Computed values

formula & case & theory & remark & relaxation volume (charge +2, Fermi level at the valence band top) [Å³] & relaxation volume (charge +2, Fermi level at the conduction band bottom) [Å³] \\
\hline
rutile SnO$_{2}$ & point defect Tc$_\text{Sn}$, most stable configuration of each charge state & HSE06 hybrid DFT & not checked against measurements & -5.6 & 12.1 \\